Simulation summary

[r²SCAN] CdZn2O3 (No. 9): bulk modulus = 133 GPa
[r²SCAN] SrCdAl3 (No. 119): bulk modulus = 55 GPa
[r²SCAN] LaCu2Ga3 (No. 191): bulk modulus = 97 GPa
[r²SCAN] GdBiS3 (No. 62): bulk modulus = 45 GPa